Calculated properties

| crystal | space group | system | method | remark | result |
|---|---|---|---|---|---|
| dissociation of Mo(CH$_{2}$CHCH$_{2}$)$_{4}$* into Mo(CH$_{2}$CHCH$_{2}$)$_{3}$* and CH$_{2}$CHCH$_{2}$* on the Mo(110) surface precovered with CH$_{2}$CHCH$_{2}$ at 2.9 nm⁻² | - | 1.75 nm² cell | harmonic transition-state theory on optB88-vdW//rev-vdW-DF2 | the same calculation in rev-vdW-DF2 missed its lab check on clean surfaces' barriers; the layer rearranges into a higher form than its reference, and a lower one may exist; the search may have missed a lower arrangement of the layer; any barrier to entering the layer is left out; no saddle, and the path may rise further; may be too fast, as any rise to the separated fragments isn't counted | log₁₀ of the reaction probability per gas-surface collision at 300 °C, without blocking by the layer 0.0 |
| wurtzite AlN | P63mc | C on N's site next to Li on Al's site, charge -2, spin 1/2, about C3v symmetry, nucleus: N with 3 Al at 1.82 to 1.83 Å and 1 Li at 1.99 Å, 3.33 Å from the atom with the most spin, mean of 3 alike | DD-PBE0 on HSE06 geometries | - | ¹⁴N isotropic hyperfine coupling constant 2.98 MHz; ¹⁴N dipolar HFCC A$_{dip}$ (A∥ = A$_{iso}$ + 2A_dip) 0.99 MHz; ¹⁴N NQCC -0.64 MHz; N↑ − N↓ in the atom's Voronoi cell 0.017 electrons |
| breaking of the Si–O bond in the SiO$_{2}$ model compound Si(OSiH$_{3}$)$_{2}$(OH)-OH by the HO$_{2}$⁻ ion (its O–O bond remaining unbroken) under aqueous conditions | - | 3 further explicit waters, etchant at 1 mol/L, associative path | ωB97M-V/C-PCM//B3LYP-D4 | this method missed its lab check | Gibbs free energy barrier at 25 °C (largest rise from the reactants or any preceding minimum) 69.2 kJ mol⁻¹; log10 of the Eyring rate constant per bond (s⁻¹) at 25 °C and 1 M etchant 0.7 |
| wurtzite GaN | - | Fe–F complex ($\mathrm{Fe_{Ga}}$–$\mathrm{F_{i}}$), net spin 3 μB at charge +1 and 4 μB at charge 0, in a metastable form at charge 0 | r2SCAN | the same atoms are lower as another defect; may be a broken-symmetry spin state; the pair isn't bound at some charges | configuration coordinate displacement ΔQ for the +1/0 transition 3.13 amu^½ Å; largest atomic displacement between the +1 and 0 charge states 0.34 Å |
| amorphous gallium-zinc oxide (5:1 Ga:Zn) | - | Ga atom (with a share of the trapped electrons; neighbours O at 1.80, 1.90 and 1.96 Å; nearest metal Ga at 2.35 Å; 1.77 Å from the defect) at an O vacancy holding one H (charge -1; as H on metal; the missing O was bonded to 3 Ga; nearest metals Ga at 1.8 Å, Ga at 1.8 Å, Ga at 1.9 Å, Zn at 3.6 Å and Ga at 3.6 Å) | r²SCAN ΔSCF | not checked against measurements; a learned potential made the glass; metals trap two of the electrons; without the cell's charged background, about 0.2 eV higher per unit of positive charge | Ga 2p core-level binding energy shift relative to the Ga average in the defect-free film -0.94 eV |
| single fluorine atom on a suspended graphene membrane with one six-membered ring removed and the 6 pore-rim atoms replaced by nitrogen | - | - | HSE06-D3(BJ) on r²SCAN+rVV10 geometries | r2SCAN+rVV10 missed the one such barrier measured; partly strain, at r2SCAN+rVV10's lattice constant | barrier height for translocation through the sheet starting from where it lands 0.94 eV; transition-state energy for permeation relative to the free atom -0.40 eV; relative energy at the transition state for passing through the sheet (reference ½ F$_{2}$) 0.36 eV; transition-state energy for passing through, relative to an adatom on the pristine sheet 0.84 eV |
| interstitial O in amorphous Ga-Zn oxide (Ga:Zn = 1:1) | - | mean over sites | HSE06 + transition-state theory with r²SCAN prefactors | a learned potential made the glass; not checked against measurements; it may sooner change its charge at most sites; a lower hop is often missed | log10 Γ for the lowest-barrier hop of the O–O bond onto a different pair of O, Γ in s⁻¹, q = 0, 100 °C -5.7; log10 Γ for the lowest-barrier hop of the O–O bond onto a different pair of O, Γ in s⁻¹, q = 0, 250 °C -0.3; log10 Γ for the lowest-barrier hop of the O–O bond onto a different pair of O, Γ in s⁻¹, q = 0, 400 °C 2.6 |
| SiO2 on the polar faces of 4H-SiC (model 3) | - | Si atom (bonded to 2 O at 1.64 to 1.67 Å, 1 C at 1.94 Å and 1 Si at 2.50 Å; 1.4 Å from the defect's centre; 1.3 Å into the amorphous SiO2 from the interface at the C face (000-1) of 4H-SiC) at an O vacancy (charge 0; 1.7 Å into the amorphous SiO2 from the interface at the C face (000-1) of 4H-SiC) in a stack | HSE06 ΔSCF | atoms' shifts narrowly missed their lab check; one small model of the interface; the frozen core made Si's shifts 12% too large in test molecules; includes this model's interface dipole | Si 2p CLS vs. the mean BE inside defect-free 4H-SiC 1.37 eV |
| ZrSiO4 | I41/amd | La on Zr's site next to a vacancy of O, charge +2, spin 1/2, about C1 symmetry, nucleus: La with 7 O at 2.28 to 2.44 Å, part of the defect, 4.85 Å from the atom with the most spin | HSE06 | the defect's images may have set the spin's place | N↑ − N↓ in the atom's Voronoi cell 0.004 electrons; local p-channel spin population (PAW-sphere projection) 0.003 electrons |
| reaction of H$_{3}$PO$_{4}$ with Si(OH)F$_{2}$–OSiH$_{3}$ (model compound for SiO$_{2}$) that cleaves the Si–O linkage in aqueous solution | - | 6 further explicit waters, etchant at 1 mol/L, associative path | r²SCAN-D4/SMD//B3LYP-D4 | this method missed its lab check | Gibbs free energy barrier at 25 °C (largest rise from the reactants or any preceding minimum) 48.5 kJ mol⁻¹; log10 of the Eyring rate constant per bond (s⁻¹) at 25 °C and 1 M etchant 4.3 |
| 4H-SiC | - | B–S complex ($\mathrm{B_{C}}$–$\mathrm{S_{C}}$), 4H polytype, charge 0, spin 1/2, on the hexagonal site of C and the quasi-cubic site of C, about C1 symmetry, nucleus: Si with 4 C at 1.88 to 1.90 Å, 2.73 Å from the atom with the most spin | HSE06 | probably depends on the cell's size; the isotropic part lacks core polarization | Fermi-contact hyperfine coupling a for silicon-29 5.02 MHz; axial component b of the ²⁹Si hyperfine tensor (A∥ = a + 2b) -2.31 MHz |
| CH(O)CHCHCHCHCH ring adsorbed on Rh(100) | - | - | optB88-vdW//rev-vdW-DF2 | the same calculation in rev-vdW-DF2 missed its lab check | E$_{form}$ (ref. H$_{2}$O(g), CH$_{4}$(g), H$_{2}$(g)) 4.89 eV |
| amorphous In-Ga-Zn oxide (In:Ga:Zn = 1:3:6) | - | O atom (bonded to 1 Ga and 2 Zn; 2.52 Å from the defect) at interstitial H (charge -1; as a hydroxyl; nearest metals Ga at 2.3 Å, Zn at 2.3 Å, Zn at 2.6 Å, Zn at 2.7 Å and Zn at 2.8 Å) | r2SCAN | not checked against measurements; a learned potential made the glass; metals trap two of the electrons, and in HSE06 such forms are almost never as stable as charge +1; without the cell's charged background, about 0.2 eV higher per unit of positive charge; with the core hole its sign may differ | O 1s XPS binding energy shift (initial-state approximation) referenced to the mean of all O sites in the defect-free film -0.11 eV; initial-state O 1s core-level shift (CLS) from the same atom's binding energy in the pristine structure -0.14 eV |
| O vacancy near the interface of HfO2/SiO2 on Si(001) (model 2) | - | 1.0 Å into the amorphous SiO2 from interface 1, the upper (001) face of Si against SiO2 | HISS | one site in one model; a metastable level in HSE06; the same calculation in HSE06 missed its lab check | trap energy E$_{T}$ − E$_{V}$ for the +2/+1 transition, referenced to the Si valence band 0.27 eV |
| hydroxylated w-ZnO(10$\bar{1}$0), 3.0 OH_t + 3.0 OH_b + 3.0 H$_{2}$O per nm² | - | surface O atom (bonded to H and 3 Zn; donating an H bond to O; 1.8 Å below the adsorbate-free surface's top heavy atom) beside reacted acetylacetone (enol) (split into C5H7O2 (on Zn) and H (on O)), coverage 0.75 per nm² | r²SCAN+rVV10 | other products may be lower | length of the O–H bond 0.97 Å; shortest O-Zn bond distance 1.96 Å; longest O-Zn bond distance 2.17 Å; hydrogen-bond distance from the donated H to the O acceptor 2.07 Å |
| AlOs | Pm$\bar{3}$m | vacancy-assisted Re migration, on Al's site, paired with a vacancy of Al, rich limits set by the pure elements or spontaneous vacancies, ignoring other compounds | optB86b-vdW on r²SCAN geometries | the same calculation in r2SCAN missed its lab check; diffusion in real samples may be far faster | activation energy of diffusion with equilibrium vacancies, Os-rich 6.94 eV; activation energy of diffusion with equilibrium vacancies, Al-rich 7.68 eV |
| ZrN | Fm$\bar{3}$m | Ca solute, rich limits set by the pure elements or spontaneous vacancies, ignoring other compounds | PBEsol on r²SCAN geometries | the same calculation in r2SCAN missed its lab check | equilibrium activation energy for diffusion by the Zr vacancy mechanism, relative to its most stable site (Zr-rich limit) 7.57 eV; N-rich equilibrium activation enthalpy of diffusion via V_Zr, with its most stable site as the zero of energy 4.59 eV |
| H-covered diamond(110) | - | reaction NH2(g) + H* → NH3(g) (abstraction by a radical) at a surface C atom, 1.07 nm² cell | HSE06-D3(BJ)//r²SCAN+rVV10 | r2SCAN+rVV10 missed its lab check on barriers | activation energy from the adsorbed state 0.18 eV; TS energy vs. separated reactants 0.03 eV; energy barrier of the reverse surface reaction, from adsorbed products 0.84 eV; energetic span δE, max(E$_{j}$ − E$_{i}$) with state j after state i, desorption included 0.23 eV |
| aqueous conversion of [Ce(C2O4)2(H2O)5] (capped square antiprismatic, singlet, ligand bound by 4 carboxyl O) to [Ce(C2O4)2(H2O)4] (square antiprismatic, singlet, ligand bound by 4 carboxyl O) | - | balanced by liquid water; ligand, in any protonation state: oxalate | ωB97M-V/SMD//B3LYP-D4 with 12 explicit outer waters and a learned potential's vibrations | not checked against measurements; unsure by about 10 kJ/mol | standard Gibbs free energy change at 25 °C 8.0 kJ mol⁻¹ |
| the reaction SiH2Cl2* → SiH2Cl* + Cl* on Si-terminated TaSi2(10-12) precovered with 9.2 Cl per nm² | - | 1.53 nm² cell | harmonic transition-state theory on rev-vdW-DF2 | this method missed its lab check on clean surfaces' barriers; the surface itself rearranges; the layer rearranges into a lower form than its reference; it may split as it lands; the layer has a lower arrangement that the search missed; counts from the reactant's rearranged layer; the top may be too high, as its layer is in a higher form than the reactant's; may include a further rebuilding of the surface; the layer is metastable; only an estimate, as no saddle converged | log10(k$_{f}$/s⁻¹) at 200 °C -18.5; log10(k$_{f}$/s⁻¹) at 300 °C -13.5; log10(k$_{f}$/s⁻¹) at 400 °C -10.0 |
| gas-phase reaction Mo(O)HCl2 → MoOCl + HCl | - | - | transition-state theory on CCSD(T)//PBE0-D3(BJ) | not checked against measurements; the saddle lies below the separated products; a large T1 diagnostic; the program warned about an electronic state; the products need a change of spin | log10 of the HPL rate constant k∞ in s⁻¹ at 200 °C -10.8; log10 of the HPL rate constant k∞ in s⁻¹ at 300 °C -6.5; log10 of the HPL rate constant k∞ in s⁻¹ at 400 °C -3.4 |
| subsurface interstitial Cl under the Co/Si-terminated CoSi(100) surface | - | 1.3 Cl atoms/nm², most stable site 2.15 to 4.3 Å deep | rev-vdW-DF2 | metastable, as a structure with a displaced host atom lies over 1 eV lower | maximum atomic displacement d$_{max}$ in the host 0.73 Å; host strain energy E$_{strain}$ 4.57 eV |
| amorphous indium-zinc oxide (5:1 In:Zn) | - | In atom (with a share of the trapped electrons; neighbours O at 2.06, 2.06, 2.15 and 2.41 Å; nearest metal In at 2.83 Å; 4.22 Å from the defect) at interstitial H (charge -1; as a hydroxyl; nearest metals In at 2.6 Å, In at 3.0 Å, In at 3.0 Å, In at 3.3 Å and In at 3.3 Å) | r2SCAN | such values missed their lab check, which had only other elements; a learned potential made the glass; the structure isn't a minimum in HSE06; it may ionize in a larger cell; metals trap two of the electrons, and in HSE06 such forms are almost never as stable as charge +1; includes a lasting rearrangement of the glass | C_Q(¹¹⁵In) 201 MHz; EFG asymmetry parameter η 0.47 |
| Al$_{3}$Ru$_{2}$ | I4/mmm | vacancy-assisted Na migration, on Al's site, paired with a vacancy of Al, rich limits set by the pure elements or spontaneous vacancies, ignoring other compounds | PBEsol on r²SCAN geometries | the same calculation in r2SCAN missed its lab check; an upper bound; diffusion in real samples may be far faster | activation energy of diffusion with equilibrium vacancies, Ru-rich 2.99 eV; activation energy of diffusion with equilibrium vacancies, Al-rich 4.11 eV |